Simulation summary

Within PBEsol ΔSCF on r²SCAN+rVV10 geometries, a surface Hf atom (bonded to 3 O and 4 F, and to N of the adsorbate; 2.0 Å below the adsorbate-free surface's top heavy atom) beside intact adsorbed HNMe2 on F-terminated m-HfO2(-111) (18.3 F nm⁻²) (coverage 0.76 × 10¹⁴ cm⁻²) (remark: its lab check passed, but had no case like this; the surface is metastable, as it has a lower form; its calibration, in a metal, may not carry over; a bond of the surface opens; less sure for a transition metal in a compound) is found to have a Hf 4f7/2 binding energy (referenced to the vacuum level of the adsorbate-free surface, calibrated to one measured line) of 24.23 eV.
Within HSE06 ΔSCF on r²SCAN+rVV10 geometries, a Hf atom (bonded to 4 O, and to 2 O of the surface) of intact adsorbed Hf(OMe)4 on hydroxylated (-111) face of monoclinic-phase ZrO2 bearing 4.5 bridging OH groups per square nanometer (coverage 0.75 × 10¹⁴ cm⁻²) (remark: its lab check passed, but had no case like this; its calibration, in a metal, may not carry over; a bond of the surface opens; less sure for a transition metal in a compound) is found to have a Hf 4f7/2 binding energy (referenced to the vacuum level of the adsorbate-free surface, calibrated to one measured line) of 20.92 eV.
Within PBEsol ΔSCF on r²SCAN+rVV10 geometries, a Hf atom (in a molecule with no bond to the surface; bonded to O and 11 C) of intact adsorbed Hf(MeCp)2Me(OMe) on β-Si3N4(0001) (6.0 NH2/nm², 6.0 NH/nm²) (coverage 0.67 × 10¹⁴ cm⁻²) (remark: its lab check passed, but had no case like this; its calibration, in a metal, may not carry over; less sure for a transition metal in a compound) is found to have a Hf 4f7/2 binding energy (referenced to the vacuum level of the adsorbate-free surface, calibrated to one measured line) of 19.63 eV.
A Hf atom (bonded to 4 N, and to 2 Si of the surface) of intact adsorbed Hf(NEtMe)4 on bare Si(100), with buckled dimers (p(2×2)) (coverage 0.42 per nm²) was studied in r²SCAN ΔSCF on r²SCAN+rVV10 geometries (remark: its lab check passed, but had no case like this; its calibration, in a metal, may not carry over; less sure, as electrons probably drifted into a level that the hole pulls down; less sure for a transition metal in a compound), where its Hf 4f7/2 binding energy (referenced to the vacuum level of the adsorbate-free surface, calibrated to one measured line) equals 21.15 eV.
A Hf atom (in C7H11HfN; bonded to N and 5 C, and to 2 O of the surface) of the adsorbed product of the step O-H* + O-Hf(C5H5)(NMe2)2* → (O)2Hf(C5H5)(NMe2)* + HNMe2 (earlier: HfCp(NMe2)3 binds at O-H and loses NMe2 as HNMe2) on hydroxylated hexagonal La2O3(0001) with a surface OH concentration of 10.0 × 10¹⁴ cm⁻² (coverage 0.83 × 10¹⁴ cm⁻²) was studied in PBEsol ΔSCF on r²SCAN+rVV10 geometries (remark: its lab check passed, but had no case like this; one of several forms of this termination; the surface is metastable, as it has a lower form; its calibration, in a metal, may not carry over; the product may have lower forms; a little less sure, as it converged slowly; less sure for a transition metal in a compound), where its Hf 4f7/2 binding energy (referenced to the vacuum level of the adsorbate-free surface, calibrated to one measured line) equals 18.99 eV.